DFT results

| Crystal | Symmetry | Case | Functional | Result |
|---|---|---|---|---|
| TiHf3C2S2 | P3m1 | - | HSE12 | density of states within about 0.4 eV of the Fermi level 0.173 states/eV per atom |
| PdPt7Ge2Si6 | Pm | neutral Pt vacancy defect (site 3 of 7), simulation box of 32 atoms | r2SCAN | density of states within about 0.4 eV of the Fermi level 0.234 states/eV per atom |
| AlGa3Pt4La2 | P-4m2 | - | r2SCAN | density of states within about 0.4 eV of the Fermi level 0.635 states/eV per atom |
| MgScCo4B4 | P4/mmm | Ag substituting for Mg, 1 in 4 | HSE06 | density of states within about 0.4 eV of the Fermi level 0.184 states/eV per atom |
| Rh5Sc2B2Ge | P4/mbm | substitutional As impurity at the Ge site, 1-in-4 replacement | r2SCAN | density of states within about 0.4 eV of the Fermi level 0.255 states/eV per atom |
| NiPt2Fe6Mn | P4mm | - | v2-sregTM | density of states within about 0.4 eV of the Fermi level 0.845 states/eV per atom; spin polarisation near the Fermi level -25.77 %; largest spin moment on one atom 2.931 μB |
| Zr2Al4C5 | R-3m | substitutional Hg impurity at the Al site (site 1 of 2), doped with 25% mercury | r2SCAN | density of states within about 0.4 eV of the Fermi level 0.192 states/eV per atom |
| Y2CrPt3Si4 | P-4m2 | neutral Y-on-Pt antisite (4-fold site), 30-atom cell | r²SCAN+rVV10 | density of states within about 0.4 eV of the Fermi level 0.330 states/eV per atom; spin polarisation near the Fermi level -0.10 %; net spin moment of the cell 9.699 μB; largest spin moment on one atom 3.143 μB |
| Hf3Zr3NiSb2 | P31m | - | SOGGA | density of states within about 0.4 eV of the Fermi level 0.738 states/eV per atom |
| TaZr2Ge6 | C222 | - | TPSS | density of states within about 0.4 eV of the Fermi level 0.329 states/eV per atom |
| In6N3PAs2 | P3m1 | substitutional Zn impurity at the In site (site 1 of 6), 1-in-18 replacement | HSE03 | density of states within about 0.4 eV of the Fermi level 0.124 states/eV per atom |
| Sn4InPd3La2 | P-4m2 | - | AM05 | density of states within about 0.4 eV of the Fermi level 0.407 states/eV per atom |